{"compound": "antipolar orthorhombic (Pbca) HfO2 with Si on 12.5% of the cation sites, with the dopants filling adjacent cation planes in turn, normal to the polar phase's c axis", "system": "stress-free, Hf28Si4O64 cell", "method": "LDA", "remark": "not checked against measurements", "shortest edge of the pseudocubic cell [Å]": 4.945, "middle edge of the pseudocubic cell [Å]": 4.961, "longest edge of the pseudocubic cell [Å]": 5.147}
{"compound": "gaseous CoF2(NH2)", "system": "name: amidodifluorocobalt", "method": "B2GP-PLYP-D3(BJ)//ωB97X-D3(BJ)", "remark": "not checked against measurements; a ground state's spin is unsure", "adiabatic ionization energy [eV]": 10.09}
{"compound": "titanium disilicide", "space_group": "Fddd, #70", "system": "C54 phase, b < a < c, uniaxial tension along [010], all other stress components relaxed", "method": "RPBE", "true tensile stress (at 15% tensile strain) [GPa]": 24.3, "true tensile stress (at 17.5% tensile strain) [GPa]": 25.2, "true tensile stress (at 20% tensile strain) [GPa]": 25.3, "true tensile stress (at 22.5% tensile strain) [GPa]": 24.7}
{"compound": "AlH₃ on the Al-terminated (001) surface of θ-phase CuAl₂", "method": "optB88-vdW//rev-vdW-DF2", "remark": "the same calculation in rev-vdW-DF2 missed its lab check on binding energies", "harmonic free energy of adsorption at 10 Pa (200 °C) [eV]": -0.65, "harmonic free energy of adsorption at 10 Pa (300 °C) [eV]": -0.39, "harmonic free energy of adsorption at 10 Pa (400 °C) [eV]": -0.13}
{"compound": "the aqueous equilibrium [Ge(OH)6]²⁻ + C6H6O2 ⇌ [Ge(C6H4O2)(OH)4]²⁻ + 2 H2O", "system": "ligand, in any protonation state: catecholate", "method": "ωB97M-V/SMD//B3LYP-D4 with 12 explicit outer waters plus a DLPNO-CCSD(T) correction found without them", "remark": "not checked against measurements, and ωB97M-V/SMD's mean absolute error on binding constants is 1.8 log units", "log10 of the equilibrium constant at 25 °C": 11.5}
{"compound": "N at the Σ13 (431)[-111] symmetric tilt grain boundary in fcc Cu", "system": "substituting on the most compressed Cu site, one solute atom per 0.98 nm²", "method": "r2SCAN", "remark": "this method missed its lab check; the solute relaxes over 1 Å off that site", "segregation energy from an interstitial site in bulk Cu (negative if bound) [eV]": 0.35}
{"compound": "β-Si3N4(0001) with 6.0 NH2 and 6.0 NH per nm²", "system": "I atom (no bond to the surface; accepting 3 H bonds from N) of reacted HI (split into I (with no bond to the surface) and H (on N)), coverage 0.67 per nm²", "method": "HSE06 ΔSCF on r²SCAN+rVV10 geometries", "remark": "not checked against measurements; other products may be lower", "core-level I 3d5/2 binding-energy shift (relative to I bonded to H in gaseous HI) [eV]": -5.80}
{"compound": "isolated neutral Li–Y diatomic system", "system": "lowest electronic state found, positive when Y carries the partial positive charge", "method": "scalar-relativistic r²SCAN", "dipole moment (1.4 Å apart) [D]": 1.81, "dipole moment (1.5 Å apart) [D]": 1.30, "dipole moment (1.6 Å apart) [D]": 0.80, "dipole moment (1.8 Å apart) [D]": -0.04, "dipole moment (2 Å apart) [D]": -0.52, "dipole moment (2.2 Å apart) [D]": -0.80}
{"compound": "Ge-doped GaN (P63mc, 2.78% of Ga sites substituted, 1.2×10²¹ cm⁻³)", "system": "periodically repeated neutral dopants, lattice constants fixed at the undoped r2SCAN values, no SOC", "method": "TASK on r²SCAN geometries", "remark": "the same calculation in HSE06 missed its lab check", "computed change in the band gap (undoped host with as many electrons in jellium) [eV]": -0.045, "rise of the absorption edge (undoped host with as many electrons in jellium) [eV]": 1.480, "optical effective mass (undoped host with as many electrons in jellium) [m_e]": 0.444, "unscreened plasma energy (undoped host with as many electrons in jellium) [eV]": 1.95}
{"compound": "H adatom on the Ir(111) surface with an initial CO areal density of 7.8 nm⁻²", "system": "cell cross-section 1.03 nm^2", "method": "rev-vdW-DF2", "remark": "this method missed its lab check on clean surfaces", "formation energy (against H2(g)) [eV]": -0.38, "change in adsorption energy from the clean surface (positive if weaker) [eV]": 0.12}
{"compound": "gas-phase ion-pair dissociation e⁻ + SiFClBr → SiClBr⁺ + F⁻ + e⁻", "method": "r²SCAN-D4//ωB97X-D3(BJ)", "remark": "not checked against measurements", "thermochemical threshold energy at 0 K [eV]": 10.75}
{"compound": "rs-MgO (16-f.u. supercell, 1 Mg replaced with Be)", "system": "(111) layer biaxially strained by 0%, R3m space group, pseudocubic axes a, b, c sorted from shortest to longest", "method": "PBEsol", "remark": "not checked against measurements; includes local shifts around the defects", "mean polar displacement of Mg along a [Å]": 0.017, "mean polar displacement of Mg along b [Å]": 0.017, "mean polar displacement of Mg along c [Å]": 0.017, "ionic polarization from formal charges [μC/cm²]": 11.0}
{"compound": "one Bi atom on free-standing graphene with a four-atom vacancy (one C plus its three nearest neighbours removed) whose 6 rim atoms each carry one H", "method": "RPBE on r²SCAN+rVV10 geometries", "remark": "not checked against measurements", "barrier to pass through the sheet from where it lands [eV]": 1.12, "barrier to pass through the sheet from its deepest site [eV]": 1.55}
{"compound": "CHCHCHC* → CHCHC* + CH* on the Si-terminated ZrSi₂(021) surface (c < a < b)", "method": "rev-vdW-DF2", "remark": "not checked against measurements", "reaction energy (each species adsorbed separately) [eV]": -0.64}
{"compound": "4H-carborundum", "system": "Na interstitial, 4H host, defect charge +1", "method": "HSE06", "remark": "from a small supercell, whose images affect the defect strongly", "distance from Na to Si (the 4th to 6th nearest Si) [Å]": 2.46, "stretching force constant between Na and Si (the 4th to 6th nearest Si) [eV/Å²]": 5.2}
{"compound": "fcc Rh(111) junction with an C areal density of 3.6 × 10¹⁸ m⁻² between the two Rh leads", "system": "bottom-up layer sequence, 0° between close-packed rows, leads aligned with one another", "method": "r2SCAN", "remark": "this method missed its lab check; an idealized interface; it has moments that may be an artifact", "work of separation (at the weakest cut) [J/m²]": 4.09}